Calculated properties

When a vacancy on the O sublattice paired with Hf-site Mg (V_O–Mg_Hf) in HfZrO4 in Pc (O position, neighbour shell 2 Hf + 1 Zr averaging 2.11 Å, spin moment 0 μB at q = 0, 1 μB at q = -1) is calculated with HISS (remark: such barriers missed their lab check, and real ones can be far lower), the nonradiative electron capture barrier in the Marcus approximation, charge state 0 before capture is 0.01 eV. We ran HSE06 on Al-site Ni (Ni_Al) in alpha-Al2O3 in R-3c (net magnetization 1 μB (q = 0), 2 μB (q = -1)) (remark: the carrier changes its orbital on the way; such barriers missed their lab check, and real ones can be far lower) and found that its Marcus-theory energy barrier to hole capture, initial charge -1 is 0.15 eV.